{"compound": "La2O2Te", "space_group": "I4/mmm, #139", "method": "r2SCAN+rVV10", "incompressibility [GPa]": 75}
{"compound": "ScAsTe3", "space_group": "C2/m, #12", "method": "r2SCAN+rVV10", "incompressibility [GPa]": 28}
{"compound": "PaAuSn", "space_group": "P6_3/mmc, #194", "method": "PBEsol", "incompressibility [GPa]": 118}
{"compound": "Tl2Pb2VO5", "space_group": "P2_1/m, #11", "method": "r2SCAN+U", "incompressibility [GPa]": 21}
{"compound": "HfGeBr4Cl2", "space_group": "Cm, #8", "method": "r²SCAN", "incompressibility [GPa]": 4}
{"compound": "Li5AuTa2Te8", "space_group": "P-42m, #111", "method": "r²SCAN", "incompressibility [GPa]": 10}
{"compound": "MnPd2", "space_group": "Pnma", "method": "r²SCAN", "incompressibility [GPa]": 154}
{"compound": "Be2Si", "space_group": "Fm-3m", "method": "PBEsol", "incompressibility [GPa]": 101}
{"compound": "Y3AlPo6", "space_group": "Cmc21", "method": "r²SCAN", "incompressibility [GPa]": 38}
{"compound": "KNaAl2Sb8", "space_group": "Pm", "method": "r2SCAN+rVV10", "incompressibility [GPa]": 26}
{"compound": "HfTi3N5", "space_group": "Cm, #8", "method": "r²SCAN", "incompressibility [GPa]": 161}
{"compound": "InNbO3", "space_group": "R-3, #148", "method": "r2SCAN+rVV10", "incompressibility [GPa]": 39}